Calculated properties

Within scalar-relativistic r2SCAN, an isolated Rb⁰–Ir⁰ atom pair (lowest-energy state found, with respect to the isolated atoms) (remark: not checked against measurements) is found to have an interaction energy (0.35 Å apart) of 9674.3 eV, an interaction energy (0.4 Å apart) of 6659.0 eV, an interaction energy (0.45 Å apart) of 4690.0 eV, an interaction energy (0.5 Å apart) of 3328.5 eV, an interaction energy (0.6 Å apart) of 1761.0 eV and an interaction energy (0.7 Å apart) of 1010.5 eV. an isolated Sc⁰–Ta⁰ atom pair (lowest-energy state found, with respect to the isolated atoms) was studied in scalar-relativistic ωB97M-V (remark: not checked against measurements), where its interaction energy (0.7 Å apart) equals 622.1 eV, its interaction energy (0.8 Å apart) equals 365.9 eV and its interaction energy (0.9 Å apart) equals 220.5 eV. an isolated B⁰–Hf⁰ atom pair (lowest-energy state found, with respect to the isolated atoms) was studied in scalar-relativistic ωB97M-V (remark: not checked against measurements), where its interaction energy (0.15 Å apart) equals 10614.8 eV, its interaction energy (0.2 Å apart) equals 5845.0 eV, its interaction energy (0.25 Å apart) equals 3541.4 eV, its interaction energy (0.3 Å apart) equals 2304.3 eV, its interaction energy (0.35 Å apart) equals 1563.2 eV and its interaction energy (0.4 Å apart) equals 1086.7 eV. an isolated B⁰–Mg⁰ atom pair (lowest-energy state found, with respect to the isolated atoms) was studied in scalar-relativistic LDA (remark: not checked against measurements), where its interaction energy (0.3 Å apart) equals 686.6 eV, its interaction energy (0.35 Å apart) equals 492.6 eV, its interaction energy (0.4 Å apart) equals 357.4 eV, its interaction energy (0.45 Å apart) equals 262.0 eV, its interaction energy (0.5 Å apart) equals 194.5 eV and its interaction energy (0.6 Å apart) equals 111.8 eV. an isolated pair of neutral Ne and Rb atoms (lowest electronic state found, relative to the separate atoms) was studied in scalar-relativistic CCSD(T) (remark: not checked against measurements), where its interaction energy (1.8 Å apart) equals 3.875 eV, its interaction energy (2 Å apart) equals 1.804 eV, its interaction energy (2.2 Å apart) equals 0.846 eV, its interaction energy (2.4 Å apart) equals 0.412 eV, its interaction energy (2.6 Å apart) equals 0.218 eV and its interaction energy (2.8 Å apart) equals 0.129 eV. Within scalar-relativistic MP2, an isolated Y⁰–Zr⁰ atom pair (lowest-energy state found, with respect to the isolated atoms) (remark: not checked against measurements) is found to have an interaction energy (0.3 Å apart) of 9667.2 eV, an interaction energy (0.5 Å apart) of 2355.7 eV, an interaction energy (0.6 Å apart) of 1289.3 eV, an interaction energy (0.7 Å apart) of 773.1 eV, an interaction energy (0.8 Å apart) of 487.8 eV and an interaction energy (0.9 Å apart) of 312.8 eV. an isolated pair of neutral N and Te atoms (lowest electronic state found, relative to the separate atoms) was studied in scalar-relativistic LDA (remark: not checked against measurements), where its interaction energy (0.15 Å apart) equals 11819.4 eV, its interaction energy (0.2 Å apart) equals 6835.3 eV, its interaction energy (0.25 Å apart) equals 4227.5 eV, its interaction energy (0.3 Å apart) equals 2776.5 eV, its interaction energy (0.35 Å apart) equals 1928.0 eV and its interaction energy (0.4 Å apart) equals 1394.5 eV. an isolated Mg⁰–Pd⁰ atom pair (lowest-energy state found, with respect to the isolated atoms) was studied in scalar-relativistic CCSD(T) (remark: not checked against measurements; less sure, as one determinant describes the pair poorly), where its interaction energy (0.6 Å apart) equals 603.8 eV. an isolated pair of neutral Ne and Hf atoms (lowest electronic state found, relative to the separate atoms) was studied in scalar-relativistic LDA (remark: not checked against measurements; lacks spin-orbit coupling, which matters here), where its interaction energy (0.8 Å apart) equals 188.2 eV, its interaction energy (0.9 Å apart) equals 115.7 eV, its interaction energy (1 Å apart) equals 73.35 eV, its interaction energy (1.1 Å apart) equals 46.95 eV, its interaction energy (1.2 Å apart) equals 29.93 eV and its interaction energy (1.3 Å apart) equals 18.94 eV. an isolated pair of neutral B and P atoms (lowest electronic state found, relative to the separate atoms) was studied in scalar-relativistic r2SCAN (remark: not checked against measurements), where its interaction energy (0.07 Å apart) equals 9751.3 eV, its interaction energy (0.1 Å apart) equals 5796.9 eV, its interaction energy (0.125 Å apart) equals 4077.6 eV, its interaction energy (0.15 Å apart) equals 3017.8 eV, its interaction energy (0.2 Å apart) equals 1837.7 eV and its interaction energy (0.25 Å apart) equals 1217.3 eV. Within scalar-relativistic LDA, an isolated Nb⁰–Sn⁰ atom pair (lowest-energy state found, with respect to the isolated atoms) (remark: not checked against measurements) is found to have an interaction energy (1.4 Å apart) of 44.07 eV, an interaction energy (1.5 Å apart) of 28.42 eV, an interaction energy (1.6 Å apart) of 17.94 eV, an interaction energy (1.8 Å apart) of 6.093 eV, an interaction energy (2 Å apart) of 0.316 eV and an interaction energy (2.2 Å apart) of -2.063 eV. an isolated Al⁰–Tl⁰ atom pair (lowest-energy state found, with respect to the isolated atoms) was studied in scalar-relativistic ωB97M-V (remark: not checked against measurements), where its interaction energy (0.25 Å apart) equals 9877.7 eV, its interaction energy (0.3 Å apart) equals 6345.0 eV, its interaction energy (0.35 Å apart) equals 4282.5 eV, its interaction energy (0.4 Å apart) equals 2993.9 eV, its interaction energy (0.45 Å apart) equals 2138.0 eV and its interaction energy (0.5 Å apart) equals 1554.1 eV.